Crystal & Space group & System & Method & Result & experimental value \\
\hline
L12 tantalum trialuminide & - & - & DFT (r2SCAN) & ρ 6.94 g/cm3; signed distance to the hull of all other phases (positive above) 178 meV atom⁻¹; cohesive energy per atom 4.87 eV atom⁻¹; density of states at the Fermi level 0.52 per eV per atom & TaAl3 (DO22, I4/mmm): cohesive energy = 4.79 eV per atom (derived from heat of formation); TaAl3 (I4/mmm): density = 7.02 g/cm³ (298 K) \\
SbSe2 & C2/m & - & r2SCAN+D4 & ρ 5.58 g/cm3; signed distance to the hull of all other phases (positive above) -1 meV atom⁻¹ & - \\
Li2Mn4N3 & P21/c & - & DFT (r2SCAN) & ρ 4.71 g/cm3; signed distance to the hull of all other phases (positive above) 39 meV atom⁻¹; cohesive energy per atom 3.91 eV atom⁻¹; density of states at the Fermi level 0.28 per eV per atom & - \\
Ca$_4$Mg$_3$ & I4/mmm & - & DFT (r2SCAN) & ρ 1.68 g/cm3; signed distance to the hull of all other phases (positive above) 18 meV atom⁻¹; cohesive energy per atom 2.00 eV atom⁻¹; density of states at the Fermi level 0.83 per eV per atom & - \\
LiCoAs & P4/nmm & - & DFT-PBEsol & ρ 5.67 g/cm3; signed distance to the hull of all other phases (positive above) -20 meV atom⁻¹; density of states at the Fermi level 0.76 per eV per atom & - \\
Sc$_2$Pt$_4$Al$_3$ & Cmce & - & DFT (r2SCAN) & ρ 10.63 g/cm3; signed distance to the hull of all other phases (positive above) 30 meV atom⁻¹; cohesive energy per atom 5.82 eV atom⁻¹; density of states at the Fermi level 0.40 per eV per atom & - \\
K$_2$MgWO$_2$(AsO$_4$)$_2$ & P1 & - & DFT (r2SCAN) & ρ 4.07 g/cm3; signed distance to the hull of all other phases (positive above) -11 meV atom⁻¹; cohesive energy per atom 4.91 eV atom⁻¹ & - \\
LuSc$_{15}$In$_{32}$O$_{72}$ & P3 & - & DFT (r2SCAN) & ρ 6.31 g/cm3; signed distance to the hull of all other phases (positive above) 42 meV atom⁻¹; cohesive energy per atom 5.36 eV atom⁻¹ & - \\
SrCa$_5$O$_6$ & P$\bar{3}$m1 & - & DFT (r2SCAN) & ρ 3.72 g/cm3; signed distance to the hull of all other phases (positive above) 16 meV atom⁻¹; cohesive energy per atom 5.60 eV atom⁻¹ & - \\
cubic ErPd3S4 & Pm-3n & - & DFT (r2SCAN) & ρ 6.94 g/cm3; signed distance to the hull of all other phases (positive above) 18 meV atom⁻¹; density of states at the Fermi level 0.42 per eV per atom & - \\
FePt$_8$ & I4/mmm & - & DFT (r2SCAN) & ρ 19.86 g/cm3; signed distance to the hull of all other phases (positive above) -17 meV atom⁻¹; cohesive energy per atom 5.74 eV atom⁻¹; density of states at the Fermi level 0.84 per eV per atom & - \\
orthorhombic dysprosium aluminate & - & - & DFT (r2SCAN) & ρ 7.78 g/cm3; signed distance to the hull of all other phases (positive above) -10 meV atom⁻¹ & density = 7.702 g/cm³ (perovskite, from unit-cell volume) \\
YWN$_3$ & C2/c & - & DFT (r2SCAN) & ρ 6.88 g/cm3; signed distance to the hull of all other phases (positive above) 16 meV atom⁻¹; cohesive energy per atom 6.49 eV atom⁻¹ & - \\
YPt$_3$Al$_2$ & P6$_3$/mmc & - & DFT (r2SCAN) & ρ 11.80 g/cm3; signed distance to the hull of all other phases (positive above) -37 meV atom⁻¹; cohesive energy per atom 5.98 eV atom⁻¹; density of states at the Fermi level 0.27 per eV per atom & - \\
Zr$_{30}$Nb$_6$C$_{30}$F & Cm & ISPIN = 1 & DFT (r2SCAN) & ρ 6.65 g/cm3; cohesive energy per atom 7.49 eV atom⁻¹; density of states at the Fermi level 0.312 per eV per atom & - \\
Sr$_2$Au$_3$Ga$_2$ & Cmcm & - & DFT (r2SCAN) & ρ 9.23 g/cm3; signed distance to the hull of all other phases (positive above) 12 meV atom⁻¹; cohesive energy per atom 3.49 eV atom⁻¹; density of states at the Fermi level 0.37 per eV per atom & - \\
CdI2-type VI2 & P-3m1 & - & r2SCAN+rVV10 & ρ 5.28 g/cm3; signed distance to the hull of all other phases (positive above) -164 meV atom⁻¹; cohesive energy per atom 3.47 eV atom⁻¹ & density = 5.26 g/cm³, cohesive energy = 3.4 eV per atom (heats of formation) \\
Ra2HoNbO6 & Fm-3m & - & DFT (r2SCAN) & ρ 8.66 g/cm3; signed distance to the hull of all other phases (positive above) -79 meV atom⁻¹ & - \\
ErAuPb & F$\bar{4}$3m & - & DFT (r2SCAN) & ρ 12.41 g/cm3; signed distance to the hull of all other phases (positive above) -72 meV atom⁻¹; density of states at the Fermi level 0.04 per eV per atom & - \\
Li$_2$MgVSi$_5$O$_{13}$ & P$\bar{1}$ & - & DFT (r2SCAN) & ρ 2.92 g/cm3; cohesive energy per atom 6.02 eV atom⁻¹ & - \\
Y$_6$FeSb$_2$ & P$\bar{6}$2m & - & r2SCAN+rVV10 & ρ 5.65 g/cm3; signed distance to the hull of all other phases (positive above) 24 meV atom⁻¹; cohesive energy per atom 4.71 eV atom⁻¹; density of states at the Fermi level 0.64 per eV per atom & - \\
Zr$_3$NbC$_2$N$_2$ & R$\bar{3}$m & - & DFT (r2SCAN) & ρ 7.19 g/cm3; signed distance to the hull of all other phases (positive above) 7 meV atom⁻¹; cohesive energy per atom 7.44 eV atom⁻¹; density of states at the Fermi level 0.30 per eV per atom & - \\
Y$_5$Rh$_2$Bi & I4/mcm & - & r2SCAN+rVV10 & ρ 7.00 g/cm3; signed distance to the hull of all other phases (positive above) 24 meV atom⁻¹; cohesive energy per atom 5.25 eV atom⁻¹; density of states at the Fermi level 0.89 per eV per atom & - \\
Gd$_8$MnAl$_7$O$_{24}$ & P$\bar{1}$ & - & hybrid DFT (HSE06) & ρ 7.45 g/cm3; signed distance to the hull of all other phases (positive above) 13 meV atom⁻¹ & - \\
PbZrO4 & P2/c & - & DFT (r2SCAN) & ρ 7.64 g/cm3; signed distance to the hull of all other phases (positive above) 35 meV atom⁻¹; cohesive energy per atom 5.63 eV atom⁻¹ & - \\
Ag8In3 & C2/m & - & DFT (r2SCAN) & ρ 9.86 g/cm3; signed distance to the hull of all other phases (positive above) 9 meV atom⁻¹; cohesive energy per atom 2.79 eV atom⁻¹; density of states at the Fermi level 0.27 per eV per atom & - \\
Ac$_4$Pt$_3$Te & Amm2 & - & DFT (r2SCAN) & ρ 11.08 g/cm3; signed distance to the hull of all other phases (positive above) 124 meV atom⁻¹; cohesive energy per atom 5.47 eV atom⁻¹; density of states at the Fermi level 0.53 per eV per atom & - \\
SrMg$_2$N$_2$ & P$\bar{3}$m1 & - & r2SCAN+rVV10 & ρ 3.84 g/cm3; signed distance to the hull of all other phases (positive above) -41 meV atom⁻¹; cohesive energy per atom 3.96 eV atom⁻¹ & - \\
BaGeTeO$_6$ & P$\bar{6}$c2 & - & DFT (r2SCAN) & ρ 5.46 g/cm3; signed distance to the hull of all other phases (positive above) -58 meV atom⁻¹; cohesive energy per atom 4.77 eV atom⁻¹ & - \\
ruthenium diboride (RuB$_2$) & Pmmn & - & DFT-PBEsol & ρ 7.68 g/cm3; signed distance to the hull of all other phases (positive above) -14 meV atom⁻¹; density of states at the Fermi level 0.20 per eV per atom & density = 7.567 g/cm³ (X-ray) \\
Ba$_2$ZnSe$_3$ & Pnma & - & r2SCAN+rVV10 & ρ 5.42 g/cm3; signed distance to the hull of all other phases (positive above) -17 meV atom⁻¹; cohesive energy per atom 4.26 eV atom⁻¹ & - \\
WSe$_7$F$_{48}$ & R$\bar{3}$ & - & HSE06+D3 & ρ 3.32 g/cm3; signed distance to the hull of all other phases (positive above) 1 meV atom⁻¹ & - \\